{"compound": "bare tetragonal SrTiO3(001), TiO2-ended", "system": "ordered monolayer of the carboxylic acid C13H26O2 (R-COOH → RCOO* + H*, R = dodecyl, H* on a surface anion)", "method": "optB88-vdW on rev-vdW-DF2 geometries", "remark": "this kind of calculation missed its lab check", "packing density with the lowest energy per molecule (out of 3.3 and 4.95) [molecules/nm²]": 3.30}